DFT results

Calculations on InTi2C MAX phase (+3.6% equibiaxial strain in (10-10), other strain components zero) with r²SCAN yield an electron-phonon coupling constant λ of 0.148 and a mean free path of electrons at 300 K of 15.43 nm.
Calculations on Al3Ta2 (No. 12) with PBEsol yield an electron-phonon coupling constant λ of 0.413 and a mean free path of electrons at 300 K of 6.740 nm.
With r²SCAN, we obtain for ordered Sr0.5Ca0.5Cu (No. 38) an electron-phonon coupling constant λ of 0.234 and a mean free path of electrons at 300 K of 12.45 nm.
Calculations on GaTi6Sb (No. 200) with PBEsol (remark: doubtful) yield an electron-phonon coupling constant λ of 0.960 and a mean free path of electrons at 300 K of 1.048 nm.
Calculations on Al2CdBaSi (No. 44) with r²SCAN yield an electron-phonon coupling constant λ of 0.360 and a mean free path of electrons at 300 K of 9.216 nm.
With r²SCAN, we obtain for CdRuMg2 (No. 44) an electron-phonon coupling constant λ of 0.315 and a mean free path of electrons at 300 K of 7.922 nm.
Calculations on CuPdLa2 (No. 38) with r²SCAN yield an electron-phonon coupling constant λ of 0.772 and a mean free path of electrons at 300 K of 2.495 nm.
With r²SCAN, we obtain for Si2GeGa (No. 8) an electron-phonon coupling constant λ of 0.644 and a mean free path of electrons at 300 K of 6.281 nm.
Calculations on BeTa (Cmcm) (on the lattice of BeZr) with r²SCAN yield an electron-phonon coupling constant λ of 1.280 and a mean free path of electrons at 300 K of 1.532 nm.
Calculations on CoPtO2 (No. 166) with PBEsol (remark: doubtful: the k-mesh, or the interpolation on it, may be too coarse) yield an electron-phonon coupling constant λ of 0.075.
With r²SCAN, we obtain for W2Ti (No. 227) an electron-phonon coupling constant λ of 0.211 and a mean free path of electrons at 300 K of 16.97 nm.
Calculations on TaHf3N4 (No. 25) (ε_[100] = +1.5%, uniaxial) with r²SCAN yield an electron-phonon coupling constant λ of 0.554 and a mean free path of electrons at 300 K of 5.363 nm.
With PBEsol, we obtain for Al4Co (No. 139) (under +3.38% shear between [110] and [001]) an electron-phonon coupling constant λ of 0.327 and a mean free path of electrons at 300 K of 12.42 nm.
Calculations on TaNb3 (Cmcm) (on the lattice of TaW3) with r²SCAN yield an electron-phonon coupling constant λ of 1.163 and a mean free path of electrons at 300 K of 3.018 nm.
Calculations on Al9WTa2 (No. 69) with r²SCAN yield an electron-phonon coupling constant λ of 0.459 and a mean free path of electrons at 300 K of 7.660 nm.
Calculations on RhRu3 (No. 25) with PBEsol yield an electron-phonon coupling constant λ of 0.443 and a mean free path of electrons at 300 K of 7.033 nm.
Calculations on ZnIrCa (No. 74) with r²SCAN yield an electron-phonon coupling constant λ of 0.967 and a mean free path of electrons at 300 K of 2.537 nm.
With PBEsol, we obtain for rock-salt hafnium(IV) carbide an electron-phonon coupling constant λ of 0.180 and a mean free path of electrons at 300 K of 23.11 nm.
Calculations on YScAl4 (F-43m) with r²SCAN yield an electron-phonon coupling constant λ of 0.301 and a mean free path of electrons at 300 K of 8.032 nm.
Calculations on CuSbSe (No. 31) with r²SCAN yield an electron-phonon coupling constant λ of 0.692 and a mean free path of electrons at 300 K of 5.055 nm.
With r²SCAN, we obtain for ZnRhIr2 (No. 25) an electron-phonon coupling constant λ of 0.370 and a mean free path of electrons at 300 K of 5.577 nm.
Calculations on Zr3VN4 (Pmm2) (on the lattice of Zr3TiN4) with PBEsol yield an electron-phonon coupling constant λ of 0.671 and a mean free path of electrons at 300 K of 2.884 nm.
With r²SCAN, we obtain for Al7Pt (No. 69) an electron-phonon coupling constant λ of 0.485 and a mean free path of electrons at 300 K of 10.67 nm.
With r²SCAN, we obtain for InZr3B (No. 221) (remark: doubtful: two programs disagree under PBEsol) an electron-phonon coupling constant λ of 0.532.